Q: What does r²SCAN+D3(BJ)+SOC give for InAl7N5AsP2 (Pm) (+2% uniaxial strain along [010])?
A: The energy relative to the unstrained cell is 2.950 meV/atom and the uniaxial stress, positive in tension is 3.486 GPa.